Computed values

HSE predicts that Ag2SnS2Te in No. 36 has a volume of 27.5 Å³ per atom. r²SCAN predicts that MnIrP in No. 189 has a volume of 13.7 Å³ per atom.